DFT results

1. BaPt2GeBi in P21/m, (010) surface, 7.0 Å film: r2SCAN mean density of states in a window of roughly ±0.2 eV centred on E$_{F}$ 0.539 states/eV per atom